DFT results

Task: estimate the r²SCAN+rVV10 result for monoclinic Ca3Zn2Bi4 in C2/m, no. 12.
Answer: energy of formation -0.6 eV per atom

Task: estimate the r²SCAN result for orthorhombic Y2Ir2Al in Immm, no. 71.
Answer: energy of formation -1.0 eV per atom

Task: estimate the r²SCAN result for cubic Ag2CuSn in F-43m, no. 216.
Answer: energy of formation 0.1 eV per atom

Task: estimate the r²SCAN+rVV10 result for monoclinic Cs3AcNp2Te6 in C2/m, no. 12.
Answer: energy of formation -1.6 eV per atom

Q: What does r²SCAN give for monoclinic Cu3Ag in C2/m, no. 12?
A: The energy of formation is 0.1 eV per atom.

Q: What does r²SCAN+U give for cubic Rb2ZnCoF6 in Fm-3m, no. 225?
A: The energy of formation is -2.8 eV per atom.

Task: estimate the r²SCAN result for hexagonal Sc5Zr in P-62m, no. 189.
Answer: energy of formation 0.0 eV per atom

Q: What does r²SCAN give for monoclinic RbAc2IrO6(O2) in P2/m, no. 10?
A: The energy of formation is -2.0 eV per atom.